DFT results

r2SCAN+rVV10 gives LiCrS2 (space group I41/amd) a magnetic moment of 0.00 μ_B/atom.